Within DD-PBE0 on HSE06 geometries, a vacancy–F defect pair (v_{Ge}–F_{i}) in diamond-cubic germanium (space group Fd-3m) (at the measured lattice, charge -1, spin 1, about Cs symmetry, nucleus: Ge with 3 Ge at 2.47 to 2.53 Å, 3.36 Å from the atom with the most spin) (remark: the ground state is unsure; probably depends on the cell's size; the isotropic part lacks core polarization) is found to have an isotropic ⁷³Ge hyperfine coupling a of -114 MHz and an axial ⁷³Ge hyperfine coupling b (A∥ = a + 2b) of -2.43 MHz.